Calculated properties

SiH$_3$CH$_2$CHCH$_2$* dissociation to CH$_2$CHCH$_2$* and SiH$_3$* on the mixed Ni/Si termination of NiSi(010) (b < a < c setting)
functional: rev-vdW-DF2
remark: a much lower path may exist
C-Si distance in the transition state (breaking bond): 2.48 Å
magnitude of the transition state's imaginary frequency (rigid slab): 174 cm-1
net Bader charge on the adsorbate in the transition state: -0.35 e
zero-point correction to the forward barrier: -0.04 eV

La$_2$O$_3$ (amorphous), reaction La-O + H2 → La-H + H-O of one molecule with one La-O bond, at one 2.31 Å bond picked as typical, with the attacked La bonded to 5 O, and the leaving O to 4 La at angles of 98°, 103° and 124° to the bond
functional: PBE0-D3(BJ) on r²SCAN+rVV10 geometries
remark: a learned potential made the glass; the attacked bond doesn't fully break
computed gap of the cell at Γ (at the transition state): 5.71 eV
computed gap of the cell at Γ (in the product): 5.60 eV

clean (100) surface of germanium with p(2×2) ordering of buckled dimers, surface Ge atom (bonded to 3 Ge, and to Al of the adsorbate; 0.2 Å below the adsorbate-free surface's top heavy atom) beside the adsorbed product of the step AlMe2(OiPr) → AlMe(OiPr)* + Me*, coverage 0.78 per nm²
functional: HSE06 ΔSCF on r²SCAN+rVV10 geometries
remark: its lab check passed, but had no case like this; a 3p hole stands in for the 3d one; the product may have lower forms
core-level Ge 3d5/2 binding energy (from the vacuum level of the adsorbate-free surface, calibrated to one measured line): 33.73 eV
core-level Ge 3d5/2 binding-energy shift (relative to the substrate's own line): -0.09 eV

4H-silicon carbide (space group P6$_3$mc, hexagonal), complex formed by antisite C on the Si sublattice and vanadium on the Si site, 4H polytype, charge -1, spin 1, on the quasi-cubic site of Si and the quasi-cubic site of Si, about C1 symmetry, nucleus: Si with 4 C at 1.85 to 1.91 Å, 3.06 Å from the atom with the most spin
functional: DFT-HSE06
net spin on the atom (in its Voronoi cell): 0.008 electrons
net s spin on the atom (in its PAW sphere): 0.004 electrons
net p spin on the atom (in its PAW sphere): 0.003 electrons

a-In-Zn-O (cation ratio In:Zn = 1:3), Zn atom (neighbours O at 1.96, 1.96, 1.97 and 2.04 Å; nearest metal Zn at 3.00 Å), defect-free, quenched sample 6
functional: LAK ΔSCF on r²SCAN geometries
remark: not checked against measurements; a learned potential made the glass
core-level Zn 2p binding-energy shift (relative to its element's mean in the defect-free film): -0.22 eV

gaseous Hf(NMe2)3(SMe), name: tris(dimethylamido)(methanethiolato)hafnium
functional: ωB97M-V without VV10//ωB97X-D3(BJ)
dipole moment: 2.33 D

the second transition state in the aqueous cleavage of the Sn-O bond of Sn(OH)3-OSn(OH)3 (a cluster model of SnO2) by H3PO4, 3 further explicit waters, etchant at 1 mol/L, a path on which the metal first binds the new group; at this point: Sn-O breaks
functional: ωB97M-V/SMD//B3LYP-D4
intrinsic atomic orbital charge on the central Sn: 2.00 e
intrinsic atomic orbital charge on the leaving O: -0.86 e

transition state of the gas-phase oxidative addition RhCp + PH3 → RhH(PH2)Cp, triplet path, step 2 of 2
functional: ωB97X-D3(BJ)
magnitude of the imaginary frequency: 113 cm-1
total Hirshfeld charge on the first reactant's atoms: 0.09 e
net spin population on the first reactant's atoms: 1.47

gas-phase ligand-exchange reaction ZrF$_4$ + SiH$_2$Cl$_2$ → ZrHF$_3$ + SiHCl$_2$F
functional: PW6B95-D3(BJ)//ωB97X-D3(BJ)
remark: not checked against measurements
transition-state enthalpy at 298 K (relative to the separated reactants, singlet path, step 1 of 2): 61.2 kJ/mol

C (space group Fd-3m), Pt on C's site, net spin 1 μB at charge +1 and 0 μB at charge 0
functional: DFT-HSE06
remark: the spin is unsure; such values missed their lab check
emission width at 0 K (hole capture at charge 0): 0.22 eV

a-Ga-Zn-O (cation ratio Ga:Zn = 5:1), O atom (bonded to 1 Ga and 2 Zn; 3.49 Å from the defect) at an O vacancy holding one H (charge +1; as H on metal; the missing O was bonded to 3 Ga; nearest metals Ga at 1.9 Å, Ga at 2.0 Å, Ga at 2.3 Å, Ga at 3.4 Å and Ga at 3.4 Å)
functional: LAK on r²SCAN geometries
remark: such values missed their lab check; a learned potential made the glass
quadrupole coupling C_Q of ¹⁷O: 4.78 MHz

monoclinic hafnium oxide (space group P2$_1$/c, monoclinic), complex formed by Sc on the Hf site and Y on the Hf site (Sc$_{\mathrm{Hf}}$–Y$_{\mathrm{Hf}}$), charge -1, spin 1/2, about C1 symmetry
functional: DD-PBE0 on HSE06 geometries
remark: this charge is never the stable one
net spin on all the Hf atoms: -0.03 electrons
net spin on all the O atoms: 1.04 electrons
net spin on all the Sc atoms: -0.01 electrons
net spin on all the Y atoms: 0.00 electrons

initially bare InP(110), after adsorbing 2.0 O per nm², removal of one surface atom as PO(g), 1.47 nm² cell
functional: HSE06//r²SCAN+rVV10
remark: not checked against measurements; a rebuilt layer, which a real surface needn't reach; an upper bound
removal energy (at the easiest site found, with any ligands taken from the surface): 5.05 eV

a-AlOF, ligand transfer F* + Ga(CH3)3 → CH3* + GaF(CH3)2, which hands CH3 to a top Al atom (originally bonded to 4 F and 2 O), 1.39 nm² cell
functional: HSE06-D3(BJ)//r²SCAN+rVV10
remark: r2SCAN+rVV10 missed its lab check on barriers; a higher saddle may lie on the way; a lower path may exist; a more strongly bound state lies off this path; one site of one small amorphous model; the barrier may be largely the molecule's release from another site; the ligand ends on another atom; the starting site has a lower form
overall barrier (largest rise from any state to a later one, desorption included): 1.79 eV

ZnO(0001) (wurtzite, hydroxylated, 5.6 bridging OH/nm²), Al atom (bonded to 3 Cl, and to 2 O of the surface) of intact adsorbed AlCl3, coverage 0.92 per nm²
functional: r²SCAN ΔSCF on r²SCAN+rVV10 geometries
remark: its lab check passed, but had no case like this; the slab has an unscreened polarization field; partly dissociated, with a bond stretched by over 18%; the slab's own field lowers the top's lines by roughly 0.2 eV against the substrate's; its calibration, in a metal, may not carry over; at best metastable, as a reacted form is lower; a bond of the surface opens
core-level Al 2p3/2 binding energy (from the vacuum level of the adsorbate-free surface, calibrated to one measured line): 77.89 eV

gas-phase dissociation YEt2(NH2) → YEt2 + NH2
functional: PBE0-D3(BJ)//ωB97X-D3(BJ)
remark: not checked against measurements
bond dissociation energy at 0 K: 4.12 eV

gaseous Pd(OH)(dmap), name: (1-dimethylamino-2-propoxo)(hydroxo)palladium
functional: G0W0@ωB97X-D3(BJ)//ωB97X-D3(BJ)
remark: not checked against measurements
binding energy of occupied level 1 (counted from the highest, with levels of like energy grouped): 8.1 eV
binding energy of occupied level 2 (counted from the highest, with levels of like energy grouped): 8.6 eV
binding energy of occupied level 3 (counted from the highest, with levels of like energy grouped): 9.1 eV
binding energy of occupied level 4 (counted from the highest, with levels of like energy grouped): 9.4 eV
binding energy of occupied level 5 (counted from the highest, with levels of like energy grouped): 10.1 eV
binding energy of occupied level 6 (counted from the highest, with levels of like energy grouped): 11.1 eV

adsorbed Si atom on C11b MoSi$_2$(112) with Si termination, top atoms shifted to the lowest form found in the cut's own cell
functional: DFT-PBEsol
remark: the same calculation in r2SCAN missed its lab check on pure metals' adatoms; a lower path may exist; may depend on the cell's size; this form of the face wouldn't be stable in equilibrium
migration barrier (along [11-1]): 0.87 eV

gaseous Se(SH)2, name: bis(sulfanyl)selenium
functional: binary-encounter-Bethe (BEB) theory on G0W0 levels//ωB97X-D3(BJ)
remark: this method missed its lab check
peak total electron-impact ionization cross section: 13.1 Å²

a-In-Ga-O (cation ratio In:Ga = 1:1), H atom (neighbours Ga at 1.64 Å (which has 4 O), In at 2.14 Å (5 O); nearest O at 2.49 and 2.56 Å) at an O vacancy with one H 3.2 Å away (charge 0; as H on metal; the missing O was bonded to 1 In and 2 Ga; the metals nearest to the vacant site are In at 1.6 Å, Ga at 2.0 Å, Ga at 2.7 Å, Ga at 3.5 Å and In at 3.7 Å)
functional: DFT-r2SCAN
remark: not checked against measurements; a learned potential made the glass; this form is never the stable one in HSE06
isotropic ¹H hyperfine coupling: 15.2 MHz
principal ¹H hyperfine value (smallest in size): 13.2 MHz
principal ¹H hyperfine value (middle in size): 14.0 MHz
principal ¹H hyperfine value (largest in size): 18.4 MHz

6-fold site of α-AlF$_3$(01$\bar{1}$2), reaction Al* + 3 F* + 2 PEt3(g) → Al vacancy + AlF3(PEt3)2(g) at a top Al atom (originally bonded to 6 F), 1.92 nm² cell
functional: HSE06-D3(BJ)//r²SCAN+rVV10
remark: not checked against measurements
overall reaction energy per atom removed: 2.88 eV

oxygen vacancy near the a-HfO$_2$/a-Al$_2$O$_3$ interface, 3.0 Å into the amorphous Al2O3 from interface 1, at a site bonded to 3 Al, Fermi level at the VBM of amorphous HfO2, against O2 molecules
functional: HISS
remark: one site in one model; not checked against measurements
formation energy (charge 0): 6.74 eV

gas-phase insertion MoCp2Cl2 + SiF2 → Mo(SiClF2)Cp2Cl
functional: ωB97M-V//ωB97X-D3(BJ)
remark: this method missed its lab check on activation energies; spin-contaminated
activation enthalpy at 298 K (from separated reactants, singlet path): 37.2 kJ/mol

Ru(10$\bar{1}$0) with 1.1 Cl/nm² on the terrace, etch step *RuCl2 + *Cl → RuCl3(g) (the Ru is an adatom, and takes Cl from the terrace), 0.92 nm² cell
functional: RPBE//r²SCAN+rVV10
remark: not checked against measurements; its electronic state is in doubt; r2SCAN+rVV10's magnetism here may be an artefact; the open-shell product is less sure
reaction energy (to the separated products): 5.39 eV
desorption energy of the gaseous product: 4.93 eV